When a surface Co atom (bonded to 9 Co, and to Cl of the adsorbate; 0.1 Å above the adsorbate-free surface's top heavy atom; one of 3 alike) beside reacted AlMe2Cl (split into CH3Al (on Co), CH3 (on Co) and Cl (on Co)) on clean Co(0001) surface (θ = 1.19 nm⁻²) is calculated with PBEsol ΔSCF on r²SCAN+rVV10 geometries (remark: its lab check passed, but had no case like this; its calibration, in a metal, may not carry over; other products may be lower; about the mean of a spin-split line), the Co 2p3/2 binding energy (referenced to the Fermi level, calibrated to one measured line) is 778.15 eV.
We ran RPBE ΔSCF on r²SCAN+rVV10 geometries on a surface Co atom (bonded to 7 Si, and to S of the adsorbate; 0.4 Å below the adsorbate-free surface's top heavy atom) beside reacted SF4 (split into FS (on Co and Si) and 3 × F (on Si)) on adsorbate-free CoSi2(111) cut to expose an intact Si-Co-Si sandwich layer (θ = 0.91 nm⁻²) (remark: its lab check passed, but had no case like this; its calibration, in a metal, may not carry over; other products may be lower) and found that its Co 2p3/2 binding energy (referenced to the Fermi level, calibrated to one measured line) is 778.72 eV.